Calculated properties

* the reaction AlH3F* → AlH2F* + H* on Al/Rh-terminated RhAl(110): harmonic transition-state theory on RPBE//rev-vdW-DF2 log₁₀ of the forward rate constant kf (s⁻¹) at 200 °C 12.6, log₁₀ of the forward rate constant kf (s⁻¹) at 300 °C 12.7, log₁₀ of the forward rate constant kf (s⁻¹) at 400 °C 12.8, log10 of the reverse rate constant in s⁻¹ at 300 °C, per site at unit coverages 7.6
* amorphous multicomponent oxide with In, Ga and Zn cations in a mole ratio of 5:1:3, O atom (neighbours Zn at 1.92 Å (which has 5 O), Zn at 2.04 Å (4 O), In at 2.17 Å (5 O), In at 2.18 Å (6 O); 2.52 Å from the defect) at interstitial H (charge -1; as H on metal; nearest metals In at 1.9 Å, In at 2.1 Å, Ga at 2.2 Å, Zn at 3.0 Å and Zn at 3.1 Å): LAK on r2SCAN geometries (remark: such values missed their lab check; a learned potential made the glass; usually not the lowest form at this charge; the sign means little, as η is near 1) ¹⁷O quadrupole coupling C_Q (eQV_zz/h) -0.74 MHz, asymmetry parameter of the nuclear quadrupole interaction 0.97
* bare wurtzite ZnO(10-10), ordered monolayer of the phosphonic acid C12H27O3P (R-PO(OH)2 → RPO3H* + H*, R = dodecyl, H* on a surface anion): BEEF-vdW on rev-vdW-DF2 geometries (remark: not checked against measurements; a small difference, which magnifies errors; at one density or more, a proton has passed between the heads, so the equation gives their average form; at one density or more, protons moved, so the layer isn't quite the equation's product) reaction energy ΔEr per molecule inserted into the monolayer (from 2.98 to 3.98 molecules/nm², negative if downhill) -2.6 eV
* Co⁻ + C₂H₄ channel in DEA to Co(C₂H₄) in the gas phase: B2GP-PLYP-D3(BJ)//ωB97X-D3(BJ) (remark: not checked against measurements; a ground state's spin is unsure) thermochemical threshold Eth(0 K) -0.75 eV